Cl replacing O in barium titanate in Amm2, #38 (4e (0.5, 0.24, 0.27), under optimal growth conditions for forming this defect) was studied in r2SCAN with HSE06 band edges (remark: further charges may be stable; By its imaginary polar vibration the perfect crystal would distort at 0 K, and these numbers are for the undistorted form), where its defect formation energy at mid-gap equals 0.65 eV. Sb replacing Mo in 2H-molybdenum disulfide (under the most favorable growth conditions for the defect) was studied in r2SCAN+rVV10 with HSE06 band edges (remark: further charges may be stable), where its defect formation energy at mid-gap equals 3.17 eV. Within r2SCAN with HSE06 band edges, N replacing O in La4SiO8 in Pnma, #62 (4c site at fractional coordinates (0.34, 0.25, 0.76), growth optimized for forming this defect) is found to have a defect formation energy at mid-gap of 0.96 eV. A Sr interstitial in Li4SrP2 in R-3m, #166 (under the most favorable growth conditions for the defect) was studied in r2SCAN with HSE06 band edges (remark: further charges may be stable), where its defect formation energy at mid-gap equals 1.10 eV. Ti on Nb's site in CsNbB2O6 in Pmn21 (in the growth that favours it most) was studied in r2SCAN with HSE06 band edges, where its defect formation energy at mid-gap equals 0.84 eV. Cl on O's site in Lu2WO6 in P2/c (site 4g at 0.35 0.03 0.07, in the growth that favours it most) was studied in r2SCAN with HSE06 band edges (remark: further charges may be stable), where its defect formation energy at mid-gap equals 0.93 eV. Within r2SCAN+rVV10 with HSE06 band edges, a Cd interstitial in MgCd4Se5 in I-4, #82 (under the most favorable growth conditions for the defect) (remark: further charges may be stable) is found to have a defect formation energy at mid-gap of 0.44 eV. Within r2SCAN with HSE06 band edges, Nb replacing Ti in Ti3O3N2 in Cmcm, #63 (8f site at (0, 0.14, 0.55), in equilibrium with the host's decomposition products) (remark: further charges may be stable) is found to have a defect formation energy at mid-gap of -0.49 eV. Within r2SCAN with HSE06 band edges, Mg replacing In in indium fluoride in R-3c, #167 (under the most favorable growth conditions for the defect) (remark: further charges may be stable) is found to have a defect formation energy at mid-gap of 0.87 eV. Within r2SCAN with HSE06 band edges, a Te-on-Mo antisite in MoTeO6 in R-3, #148 (chemical potential limit: equilibrium with host decomposition phases) (remark: further charges may be stable; Its formation energy is below zero at every Fermi level, so either the crystal takes up this defect in bulk, or a competing phase that would limit it isn't listed) is found to have a defect formation energy at mid-gap of -0.45 eV. An O interstitial in K2NiF4-type Sr2HfO4 (under the most favorable growth conditions for the defect) was studied in r2SCAN with HSE06 band edges (remark: further charges may be stable; The perfect crystal gains by a distortion that a defect or a carrier set off in another calculation, so it is probably unstable at 0 K, and these numbers are for the undistorted form), where its defect formation energy at mid-gap equals 0.28 eV. Within r2SCAN with HSE06 band edges, W on Sb's site in BaBiSbO6 in P-31c (in equilibrium with the phases into which the crystal would decompose) is found to have a defect formation energy at mid-gap of 0.64 eV.